First-principles data

| Crystal | Space group | Case | Functional | Remark | Substitution energy E_sub [eV] |
|---|---|---|---|---|---|
| Cu6ZnGa | P-6m2 | Si substituting for Ga, 1 in 6 | r2SCAN meta-GGA | - | 0.20 |
| Pt2Al3 | P-3m1, No. 164 | Nb_Al (6-fold site), 1 in 18 | rev-vdW-DF2 | doubtful: it includes the strain energy of another functional's geometry | 2.36 |
| CaSeO3 | P21/c, No. 14 | In_Se, 1 in 8 | r2SCAN meta-GGA | - | 1.39 |
| Au4AgCu2 | Pbam, No. 55 | Li_Au (12-fold site), 1 in 16 | vdW-DF-cx | doubtful: it includes the strain energy of another functional's geometry | -0.84 |
| rhombohedral β-CuCNS | - | Ni_Cu, 1 in 8 | vdW-DF2 | doubtful: it includes the strain energy of another functional's geometry | 0.54 |
| Cs2PdSb2 | C2/c, No. 15 | Pt_Pd, 1 in 6 | DFT (PBEsol) | - | 0.10 |
| anatase TiO2 | I41/amd | Pt substituting for Ti, 1 in 10 | DFT (PBEsol) | - | 8.74 |
| chalcopyrite ZnSnAs2 | - | Pb_Sn, 1 in 8 | r2SCAN meta-GGA | - | 0.57 |
| La2STe2 | Cmc21 | Bi substituting for Te (10-fold site), 1 in 12 | r2SCAN+D3(BJ)-ATM | doubtful: it includes the strain energy of another functional's geometry | 2.34 |
| ordered In0.4Al0.6P0.4As0.6 | Cm, No. 8 | Hg_Al (next to 1 As and 3 P), 1 in 15 | DFT (PBEsol) | - | 1.82 |
| Pt3In2 | P63/mmc, No. 194 | Bi_Pt, 1 in 24 | r2SCAN+D3(BJ) | doubtful: it includes the strain energy of another functional's geometry | 2.18 |
| Ga8Te2Se5S | P1 | As substituting for Te (site 2 of 2), 1 in 4 | r2SCAN+D3(BJ) | doubtful | 0.75 |
| LaZnIn | P63mc | Mg substituting for Zn, 1 in 8 | r2SCAN meta-GGA | - | 0.40 |
| RuAl2 | I4/mmm | Ta substituting for Ru, 1 in 9 | AM05 | doubtful: it includes the strain energy of another functional's geometry | 2.92 |
| ordered Mg0.2Hg0.8Te | Cm, No. 8 | Sb_Te (site 5 of 5), 1 in 15 | HSE06 hybrid DFT | doubtful: it includes the strain energy of another functional's geometry | 1.59 |
| CaCrF5 | C2/m, No. 12 | Ni_Cr (site 1 of 2), 1 in 4 | r2SCAN meta-GGA | - | 4.51 |
| D022 NbAl3 | - | Sc_Al (site 2 of 2), 1 in 27 | r2SCAN+SOC | - | 1.21 |
| ordered In0.25Ga0.5Al0.25As | P-42m, No. 111 | Pb_In, 1 in 4 | r2SCAN meta-GGA | - | 1.74 |
| Zr3CN2 | P-6m2, No. 187 | O_C, 1 in 6 | DFT (PBEsol) | - | -4.57 |
| Cu3PSe4 | I-42m, No. 121 | Sb_P, 1 in 5 | r2SCAN meta-GGA | - | -0.08 |
| Ga7Te10 | R32 | Fe substituting for Te (site 1 of 5), 1 in 20 | DFT (PBEsol) | - | 2.61 |
| Ti2Ag | I4/mmm, No. 139 | Cd_Ti, 1 in 18 | optPBE-vdW | - | 0.50 |
| Cu2SnTe3 | Cm, No. 8 | Si_Cu, 1 in 10 | DFT-LDA | doubtful: it includes the strain energy of another functional's geometry | 1.34 |
| ordered Mg0.25Cd0.25Hg0.5Te | I-42m, No. 121 | Zn_Hg, 1 in 8 | r2SCAN meta-GGA | - | -0.68 |
| ZrNi4P2 | P42/mnm | Hf substituting for Zr, 1 in 4 | r2SCAN+SOC | - | 0.35 |
| Al6As5Sb | Pmm2 | Zn substituting for Al (site 1 of 4), 1 in 12 | PET-OMat-S (machine-learned potential) | - | 0.79 |
| LuPt2Si2 | P4/nmm, No. 129 | Hf_Lu, 1 in 8 | r2SCAN meta-GGA | - | 1.30 |
| Sc4C2Bi | R-3m, No. 166 | Pb_Bi, 1 in 4 | HSE06 hybrid DFT | - | 0.07 |
| MgHf2Zr | P4mm | In substituting for Mg, 1 in 9 | BLYP | doubtful: it includes the strain energy of another functional's geometry | -0.51 |
| Ti2GeN | R-3m | Si substituting for Ge, 1 in 7 | DFT (PBEsol) | - | 0.07 |
| CdAs2 | I4122 | Br substituting for As, 1 in 16 | r2SCAN meta-GGA | - | 0.88 |
| K2MoO3S | P-1, No. 2 | Se_S, 1 in 4 | r2SCAN meta-GGA | - | 0.39 |